Simulation summary

Q: What does r2SCAN+D3(BJ) give for rhombohedral CS14 in No. 166 (at 1.5 GPa)?
A: The relative change in volume ΔV/V_0 is -9.306 %.

Q: What does r²SCAN give for hexagonal CuAuBa2As2 in No. 187 (at 4 GPa)?
A: The relative change in volume ΔV/V_0 is -6.017 %.

Q: What does GGA-PBEsol give for rhombohedral SnCo7FeTa3 in No. 160 (at 3 GPa)?
A: The relative change in volume ΔV/V_0 is -1.212 %.

Q: What does GGA-PBEsol give for tetragonal ZrFeMnGe2 in No. 119 (at 3 GPa)?
A: The relative change in volume ΔV/V_0 is -1.737 %.

Q: What does HSE give for rhombohedral PbB2ZrO6 in No. 148 (at 4 GPa)?
A: The relative change in volume ΔV/V_0 is -3.574 %.

Task: estimate the HSE06+D3 result for rhombohedral Lu2CCl2 in No. 166 (at 3 GPa).
Answer: relative change in volume ΔV/V_0 -6.874 %

Task: estimate the r²SCAN result for tetragonal Sn3SeTe2 in No. 139 (at 2 GPa).
Answer: relative change in volume ΔV/V_0 -3.851 %

Task: estimate the r²SCAN result for trigonal Sr3Pb3N2Bi2 in No. 164 (at 4 GPa).
Answer: relative change in volume ΔV/V_0 -8.729 %

Q: What does r²SCAN give for tetragonal PbRuBa2S6 in No. 123 (at 4 GPa)?
A: The relative change in volume ΔV/V_0 is -5.692 %.

Task: estimate the r²SCAN result for tetragonal Sn4CuPt3Ba2 in No. 115 (at 0.5 GPa).
Answer: relative change in volume ΔV/V_0 -0.587 %

Q: What does r²SCAN give for hexagonal ordered InSb0.5As0.5 in No. 187 (at 1 GPa)?
A: The relative change in volume ΔV/V_0 is -1.619 %.

Task: estimate the r²SCAN result for tetragonal Al2Pd5Y in No. 139 (at 15 GPa).
Answer: relative change in volume ΔV/V_0 -7.879 %

Q: What does r2SCAN+rVV10 give for trigonal Pb7SiC4 in No. 156 (at 4 GPa)?
A: The relative change in volume ΔV/V_0 is -7.418 %.

Q: What does r2SCAN+rVV10 give for rhombohedral ordered Ge0.5Si0.5C in No. 160 (at 3 GPa)?
A: The relative change in volume ΔV/V_0 is -3.613 %.

Q: What does r²SCAN give for Ti3C2Si MAX phase (at 6 GPa)?
A: The relative change in volume ΔV/V_0 is -2.876 %.

Q: What does r²SCAN give for rhombohedral Rh3PtCo4 in No. 160 (at 5 GPa)?
A: The relative change in volume ΔV/V_0 is -2.237 %.

Q: What does r²SCAN give for hexagonal SnGaCa in No. 194 (at 1 GPa)?
A: The relative change in volume ΔV/V_0 is -2.086 %.

Q: What does HSE give for PbCdSe2 in P3m1 (at 4 GPa)?
A: The relative change in volume ΔV/V_0 is -8.633 %.

Task: estimate the r²SCAN result for PbTiGeO5 in C2/c (at 4 GPa).
Answer: relative change in volume ΔV/V_0 -3.007 %

Q: What does GGA-PBEsol give for trigonal Al2Ir3Mn in No. 164 (at 5 GPa)?
A: The relative change in volume ΔV/V_0 is -1.894 %.

Task: estimate the r²SCAN result for tetragonal Pt4S in No. 114 (at 10 GPa).
Answer: relative change in volume ΔV/V_0 -4.301 %

Task: estimate the r²SCAN result for rhombohedral Al5In2P3As4 in No. 160 (at 1 GPa).
Answer: relative change in volume ΔV/V_0 -1.280 %

Q: What does HSE give for tetragonal NiFr2H4 in No. 139 (at 3 GPa)?
A: The relative change in volume ΔV/V_0 is -16.07 %.

Q: What does r²SCAN give for rhombohedral PtRb4As2 in No. 166 (at 3 GPa)?
A: The relative change in volume ΔV/V_0 is -12.96 %.

Q: What does r²SCAN give for trigonal Al2In4NAs5 in No. 156 (at 3 GPa)?
A: The relative change in volume ΔV/V_0 is -3.926 %.

Q: What does r²SCAN give for tetragonal SnHg2S2Te in No. 139 (at 1.5 GPa)?
A: The relative change in volume ΔV/V_0 is -2.708 %.

Task: estimate the r²SCAN result for rhombohedral Ga2Cr5C3 in No. 166 (at 4 GPa).
Answer: relative change in volume ΔV/V_0 -1.770 %

Task: estimate the r2SCAN+rVV10 result for rhombohedral C6H18Cr2N12 in No. 148 (at 2 GPa).
Answer: relative change in volume ΔV/V_0 -8.224 %

Q: What does GGA-PBEsol give for trigonal ordered TiW0.5Mo0.5Co4 in No. 156 (at 1.5 GPa)?
A: The relative change in volume ΔV/V_0 is -0.603 %.

Task: estimate the r²SCAN result for monoclinic Cu2AgS2O10 in No. 12 (at 5 GPa).
Answer: relative change in volume ΔV/V_0 -8.231 %

Task: estimate the HSE result for rhombohedral SnPb4Se5 in No. 166 (at 1.5 GPa).
Answer: relative change in volume ΔV/V_0 -2.732 %

Task: estimate the r²SCAN result for trigonal TiNb2Ba3O9 in No. 164 (at 5 GPa).
Answer: relative change in volume ΔV/V_0 -2.589 %